Sr2Au3Zn [Fmmm]; DFT (r2SCAN); maximum ρλ over the transport axes: 21.3 ×10⁻¹⁶ Ω m²
orthorhombic In3 Mg2 Sn1 [Fmmm, No. 69]; DFT (r2SCAN); maximum ρλ over the transport axes: 17.1 ×10⁻¹⁶ Ω m²